Simulation summary

Within r²SCAN+rVV10, Rh_5/m-HfO2(-111) with 2.3 terminal OH/nm² and 2.3 bridging OH/nm² (most stable configuration found, no reaction with the surface) (remark: this method missed its lab check; rests on an intact structure that is metastable against reacting with the surface) is found to have an energy to split into adsorbed clusters of 3 and 2 atoms of 2.19 eV.

Within PBEsol, Ni_5 cluster on the clean RuO2(110) surface (most stable configuration found, no reaction with the surface) (remark: the same calculation in r2SCAN+rVV10 missed its lab check; rests on an intact structure that is metastable against reacting with the surface; the slab's magnetism may be an artefact) is found to have an energy to split into adsorbed clusters of 3 and 2 atoms of 1.63 eV.

Within PBEsol, Ag_5/(2×1)-O/Mo(110) (θ_O = 0.5 ML, O at 3-fold hollow sites) (most stable configuration found, no reaction with the surface) (remark: the same calculation in r2SCAN+rVV10 missed its lab check; a larger cell may hold a lower, longer shape; rests on an intact structure that is metastable against reacting with the surface) is found to have an energy to split into adsorbed clusters of 3 and 2 atoms of -0.65 eV.